compound; case; theory; remark; adsorption energy of the intact molecule, negative when bound [eV]
a-HfO2 with a surface OH coverage of 6.7 per nm²; "tetrakis(dimethylamido)hafnium adsorbed on a full inhibitor layer of 1-hexyne (bound by BuCCH + OH* → C6H9* + H2O; 5.0 per nm²), less one molecule per cell,, 1.19 nm² cell"; rev-vdW-DF2//r2SCAN+rVV10; "not checked against measurements; one patch of a glass that a learned potential made"; -0.69